DFT results

a-SiB$_{1.474}$N$_{2.789}$ (density 3.127 g/cm³)
functional: r2SCAN with HSE06's shift
remark: a learned potential made the glass; this method failed a lab check: refractive index
RI at 633 nm: 2.194

a-Si$_{3}$N$_{2}$OH$_{4}$ (density 2.362 g/cm³)
functional: r2SCAN with HSE06's shift
remark: a learned potential made the glass; this method failed a lab check: refractive index
RI at 633 nm: 1.940

a-Sn$_{26.3}$Hf$_{7}$O$_{66.7}$
functional: r2SCAN with HSE06's shift
remark: a learned potential made the glass
RI at 633 nm: 2.067

amorphous C59Si35H6 at 2.712 g/cm³
functional: r2SCAN with HSE06's shift
remark: a learned potential made the glass; this method failed a lab check: refractive index
RI at 633 nm: 2.918

amorphous Zn78Ga12Al10 oxide
functional: r2SCAN with HSE06's shift
remark: a learned potential made the glass
RI at 633 nm: 1.965

a-Zn$_{20}$Ge$_{12}$Si$_{8}$O$_{60}$
functional: r2SCAN with HSE06's shift
remark: a learned potential made the glass
RI at 633 nm: 1.760

a-SiCN:H (28 at.% Si, 57 at.% C, 7 at.% N and 8 at.% H, density 2.716 g/cm³)
functional: r2SCAN with HSE06's shift
remark: a learned potential made the glass; this method failed a lab check: refractive index
RI at 633 nm: 2.981

a-Zn$_{35.7}$Hf$_{9.5}$O$_{54.8}$
functional: r2SCAN with HSE06's shift
remark: a learned potential made the glass
RI at 633 nm: 2.034